Simulation summary

crystal & space group & theory & net spin moment [Bohr magnetons per atom] \\
\hline
HgIn2GeN4 & I-42m & r2SCAN meta-GGA & 0.00 \\
Mo9NiSi6 & I-42m & r2SCAN meta-GGA & 0.00 \\
Zr5AlSn3 & P63/mcm, No. 193 & r2SCAN meta-GGA & 0.00 \\
Mn2V3O8 & C2/m, No. 12 & r2SCAN meta-GGA & 0.00 \\
KZn4As2P & P4/mmm, No. 123 & r2SCAN meta-GGA & 0.00 \\
V3W6Mo2 & C2/m, No. 12 & r2SCAN meta-GGA & 0.00 \\
Ti4SnN3 & P63/mmc, No. 194 & r2SCAN meta-GGA & 0.00 \\
Fe3Pt4 & I4/mmm, No. 139 & r2SCAN meta-GGA & 1.54 \\